Calculated properties

- rhombohedral scandium indium selenide (ScInSe3) in No. 160: r2SCAN+rVV10 calculated energy gap 1.37 eV
- Ge3VS8F48 in P-1: HSE calculated energy gap 3.50 eV